Calculated properties

| formula | symmetry | system | method | average DOS within approximately ±0.4 eV of the Fermi level [states/eV per atom] |
|---|---|---|---|---|
| orthorhombic ZrNb2C3 | Immm, orthorhombic | neutral interstitial N, 30-atom cell | PBEsol | 0.311 |